First-principles data

[PBE] Al7Cu4CoIr4 in Cmm2 (remark: doubtful: it includes the strain energy of another functional's geometry): formation enthalpy = -0.5 eV per atom
[r²SCAN+D3(BJ)] Li2CuAs in Fm-3m: formation enthalpy = -0.4 eV per atom